Calculated properties

oxygen vacancy with an added nitrogen atom near the interface of monoclinic HfO2(001) deposited on amorphous SiO2, at a depth of 0.6 Å in amorphous SiO2 from interface 1 | HISS (remark: one site in one model; a metastable level in HSE06; the same calculation in HSE06 missed its lab check) | transition level above valence band of monoclinic HfO2 (0/-1) 3.02 eV